Computed values

At the one-shot HSE06 on r²SCAN+rVV10 orbitals and geometries level, a T-phase (P42/nmc) HfO2 (101) film with 6 layers of metal ions and vacuum on both sides (indexed on a 3.6 × 3.6 × 5.2 Å cell, bare, doped with 1 Y for Hf and 1 interstitial H per 45 Å² cell, dopants in the middle layers) (remark: not checked against measurements; the doped film is only metastable) shows a solution energy (taking up bixbyite Y2O3 and H2O and giving off monoclinic HfO2) of 0.459 eV per Y.
At the r²SCAN+rVV10 level, a T-phase (P42/nmc) ZrO2 (101) film with 6 layers of metal ions and vacuum on both sides (indexed on a 3.6 × 3.6 × 5.2 Å cell, 1×2 cell, bare, doped with 2 Y for Zr and 1 O vacancy per 91 Å² cell, dopants in the outermost cation layer) (remark: not checked against measurements) shows a solution energy relative to bixbyite Y2O3 and monoclinic ZrO2 of -0.835 eV per Y and a change in vacuum-level discontinuity on dopant incorporation (surface near the dopants minus remote surface) of -0.40 eV.
According to r²SCAN on r²SCAN+rVV10 geometries, a free-standing (10-10) film of 8 cation layers cut from α (corundum, R-3c) Al2O3 (indexed on a 4.8 × 4.8 × 13.0 Å cell, 2×1 cell, bare, doped with 1 Y for Al per 123 Å² cell, dopants in the outermost cation layer) (remark: not checked against measurements) has a solution energy (taking up bixbyite Y2O3 and giving off corundum) of -0.436 eV per Y and a change in vacuum-level discontinuity on dopant incorporation (surface near the dopants minus remote surface) of -0.47 eV.